{"formula": "Al2Ni2ZrHf", "sg": "Amm2, orthorhombic", "xc": "GGA-PBEsol", "mean atomic volume [Å³/atom]": 15.4}
{"formula": "AlW", "sg": "R-3m, rhombohedral", "case": "keeping the TiAl lattice", "xc": "GGA-PBE", "avg. NN distance rNN [Å]": 2.866, "average W-site bond length (12 nearest neighbors) [Å]": 2.874}